Q: What does HSEsol give for Al₃AgAs₂Te₂ in P4̄m2?
A: The theoretical band gap is 1.5 eV.

Task: estimate the HSE06 result for Al6MoO12 in R-3.
Answer: theoretical band gap 3.7 eV

Q: What does HSE06 give for GaSbS₄ in P2/m?
A: The theoretical band gap is 1.0 eV.

Task: estimate the HSEsol result for Ba₂GeP₂ in P2₁/c.
Answer: theoretical band gap 0.9 eV

Q: What does HSE06 give for C₆N₄ in P4₂/mnm?
A: The theoretical band gap is 3.9 eV.

Q: What does DD-r2SCANH with spin-orbit coupling give for CuZn2InSe4 in I-42m?
A: The theoretical band gap is 1.5 eV.

Task: estimate the HSE06 result for the sodium tantalum nitride NaTaN₂ in R3̄m.
Answer: theoretical band gap 2.2 eV

Task: estimate the r2SCAN result for the indium zirconium selenide InZr₂Se₄ in P2/m.
Answer: theoretical band gap 0.0 eV

Task: estimate the an optimally tuned hybrid with spin-orbit coupling result for LiGeTe₂ in P1̄.
Answer: theoretical band gap 1.4 eV

Task: estimate the HSE06 result for SrAs₂P in C2/m.
Answer: theoretical band gap 0.1 eV

Q: What does r2SCAN give for intermetallic Ti₄NbCo₅ in P4/mmm?
A: The theoretical band gap is 0.0 eV.

Task: estimate the r2SCAN+rVV10 result for the magnesium cadmium sulfide MgCd₃S₄ in I4̄2m.
Answer: theoretical band gap 2.1 eV

Q: What does r2SCAN give for Mn3Al5 in P4/mmm (no spin)?
A: The theoretical band gap is 0.0 eV.

Q: What does HSE06 give for Ga₄CdAs₄S in R3m?
A: The theoretical band gap is 1.3 eV.

Q: What does HSE06 give for the zinc gallium oxide Zn₂Ga₂O₅ in Cmcm?
A: The theoretical band gap is 2.8 eV.

Task: estimate the HSE06 result for AlAu₂BS₄ in I4̄.
Answer: theoretical band gap 2.1 eV